Calculated properties

Task: estimate the DFT-r2SCAN result for a monoclinic Ca4LaO(BO3)3(001) slab in Cm, monoclinic.
Answer: surface energy 1.00 J m⁻²

Task: estimate the HSE06+D3 result for a neutral sulfur monovacancy in rhombohedral CuSbS3 in R-3, rhombohedral.
Answer: M_tot(with vacancy) − M_tot(pristine) 0.00 μB

Task: estimate the r2SCAN+rVV10 result for tetragonal La5ZnTe4 in I4/m, tetragonal.
Answer: mean atomic volume 33.1 Å3/atom

Task: estimate the the study of a defect (r2SCAN, against HSE06's band edges) result for interstitial Ag in Zn2GaO2N in Cmc21.
Answer: formation energy of the defect with the Fermi level at mid-gap, under growth conditions that favour it 3.90 eV and ΔEf of the interstitial (EF at mid-gap, μ of the pure element) 3.71 eV

Q: What does r2SCAN0 give for Mg31ZnO32 in Pm-3m?
A: The mean atomic volume is 9.1 Å3/atom.

Task: estimate the r2SCAN+U result for monoclinic Pb3Fe2Te2O12 in Cc, monoclinic.
Answer: shear modulus 50 GPa and E 123 GPa

Q: What does DFT-r2SCAN give for orthorhombic LaTaO4 in Pbcm, orthorhombic?
A: The magnetic moment per atom is 0.00 Bohr magnetons per atom.

Task: estimate the DFT-r2SCAN result for trigonal Hf15Ti16FeAl16 in P-3m1, trigonal (no spin).
Answer: mean atomic volume 17.8 Å3/atom

Q: What does DFT-r2SCAN give for a cubic LiPd2Sn(221) slab in Fm-3m, cubic?
A: The work function φ is 3.90 eV.

Task: estimate the DFT-HSE06 result for orthorhombic Cs2S3 in Cmc2_1, orthorhombic.
Answer: magnetic moment per atom 0.00 Bohr magnetons per atom

Task: estimate the DFT-r2SCAN result for a monoclinic BaMg6Si2(100) slab in C2/m, monoclinic.
Answer: work function φ 1.93 eV

Q: What does DFT-r2SCAN give for a tetragonal Co3CuAl4(110) slab in P4/mmm, tetragonal?
A: The work function φ is 4.73 eV.

Task: estimate the r2SCAN+rVV10 result for tetragonal La3Cr2N6 in I4/mmm, tetragonal.
Answer: max. atomic moment 1.20 μB, saturation magnetic polarisation Js 0.00 T and Fermi-level spin polarization magnitude 0.00 %

Q: What does r2SCAN+rVV10 give for Sc3MgAl in Cmcm?
A: The density ρ is 2.85 g cm⁻³, the E_compound − E_competing phases is 17 meV atom⁻¹, the cohesive energy per atom is 3.87 eV atom⁻¹ and the D(EF) is 0.68 per eV per atom.

Q: What does r2SCAN+rVV10 give for a monoclinic AuO(100) slab in C2/m, monoclinic?
A: The surface energy is 0.32 J m⁻².

Q: What does DFT-r2SCAN give for cubic Th4Ru7Ge6 in Im-3m, cubic?
A: The magnetic moment per atom is 0.00 Bohr magnetons per atom.

Q: What does DFT-r2SCAN give for cubic MnAs3 in Im-3, cubic?
A: The density ρ is 5.59 g cm⁻³, the E_compound − E_competing phases is 59 meV atom⁻¹, the cohesive energy per atom is 3.12 eV atom⁻¹ and the D(EF) is 0.39 per eV per atom.

Q: What does DFT-r2SCAN give for orthorhombic LiWSbO6 in Pna2_1, orthorhombic?
A: The mean atomic volume is 12.4 Å3/atom.

Task: estimate the r2SCANh result for Bi3AlSi6O18 in P3.
Answer: mean atomic volume 13.6 Å3/atom

Q: What does DFT-r2SCAN give for B2 LaIn?
A: The B0 is 52 GPa.

Task: estimate the DFT-r2SCAN result for RuRh in P-6m2.
Answer: B0 313 GPa

Task: estimate the DFT-r2SCAN result for monoclinic Y3Fe2Ge7 in C2/m, monoclinic.
Answer: max. atomic moment 1.42 μB, saturation magnetic polarisation Js 0.00 T, Fermi-level spin polarization magnitude 0.00 % and magnetic energy difference ΔE = E_other − EFM (lowest-energy other order) -22 meV per magnetic atom

Q: What does DFT-r2SCAN give for ε-Ag2V4O11 in C2/m?
A: The depth of the in-gap state of the self-trapped hole is 0.84 eV, the energy gain upon hole self-trapping is 0.36 eV and the STH level depth on oxygen is 0.00 eV.

Task: estimate the DFT-r2SCAN result for monoclinic Ga4NbO8 in C2/m, monoclinic.
Answer: computed band-gap energy 0.33 eV

Task: estimate the DFT-r2SCAN result for a rhombohedral Hf2Mn3Ir(02-21) slab in R-3m, rhombohedral.
Answer: surface energy 2.19 J m⁻²

Q: What does r2SCAN+rVV10 give for rhombohedral TlBO3 in R-3c, rhombohedral?
A: The formation energy per atom is -1.75 eV atom⁻¹.

Q: What does DFT-r2SCAN give for double perovskite Ba2CaMoO6 (no spin)?
A: The formation energy per atom is -2.95 eV atom⁻¹.

Q: What does DD-r2SCANH with spin-orbit coupling give for Na2BeSnS4 in I-4?
A: The computed band-gap energy is 4.27 eV.

Task: estimate the DFT-r2SCAN result for cubic Gd3CdO in Pm-3m, cubic.
Answer: mean atomic volume 22.7 Å3/atom

Task: estimate the DFT-r2SCAN result for orthorhombic BaLa2Ru in Pmmn, orthorhombic (remark: the magnetic order is undecided).
Answer: max. atomic moment 0.12 μB, saturation magnetic polarisation Js 0.02 T and Fermi-level spin polarization magnitude 24 %

Task: estimate the DFT-r2SCAN result for a rhombohedral Mo2O3(01-12) slab in R-3c, rhombohedral.
Answer: surface energy 1.86 J m⁻²

Task: estimate the DFT-r2SCAN result for hexagonal GdCu2 in P6/mmm, hexagonal.
Answer: shear modulus 23 GPa and E 63 GPa